Calculated properties

## surface reaction CHCOH_ads → CHCO_ads + H_ads on single-crystal Rh(100)
rev-vdW-DF2 results
length of the breaking O-H bond in the transition state: 1.41 Å
magnitude of the imaginary frequency at the transition state in the rigid-slab approximation: 1465 1/cm
q_ads(TS), net Bader charge: -0.38 e
change in forward activation energy on including zero-point energy: -0.23 eV

## reaction H2O* + I* → HI* + OH* on Al-terminated Ni2Al3(10-11)
rev-vdW-DF2 results
length of the breaking O-H bond in the transition state: 2.84 Å
hydrogen-iodine distance in the activated complex (bond being formed): 1.64 Å
magnitude of the imaginary frequency at the transition state in the rigid-slab approximation: 127 1/cm
q_ads(TS), net Bader charge: -0.97 e
change in forward activation energy on including zero-point energy: -0.13 eV

## the reaction H2O* → OH* + H* on Ir(211) precovered with 1.6 hfac per nm², 1.82 nm² cell, hfac: hexafluoroacetylacetonate
rev-vdW-DF2 results
length of the breaking O-H bond in the transition state: 1.45 Å
magnitude of the imaginary frequency at the transition state in the rigid-slab approximation: 959 1/cm
q_ads(TS), net Bader charge: -0.14 e
change in forward activation energy on including zero-point energy: -0.20 eV

## the reaction CH3OH* + I* → CH3O* + HI* on Mo(321) precovered with 5.4 I per nm², 1.11 nm² cell
rev-vdW-DF2 results
length of the breaking O-H bond in the transition state: 2.28 Å
hydrogen-iodine distance in the activated complex (bond being formed): 1.66 Å
magnitude of the imaginary frequency at the transition state in the rigid-slab approximation: 163 1/cm
q_ads(TS), net Bader charge: -0.56 e
change in forward activation energy on including zero-point energy: -0.14 eV